First-principles data

When CoFeTiSi [F-43m, no. 216] (biaxially strained by +1.5% in the (001) plane) is calculated with r2SCAN+SOC, the mean density of states in a window of roughly ±0.2 eV centred on EF is 0.401 states/eV per atom, the largest local magnetic moment (spin contribution) is 0.769 μ_B and the largest orbital moment magnitude on any atom is 0.013 μ_B.
We ran HSE06 hybrid DFT on Zn4CdS2Se3 [R3m, no. 160] and found that its calculated smallest direct gap is 2.376 eV.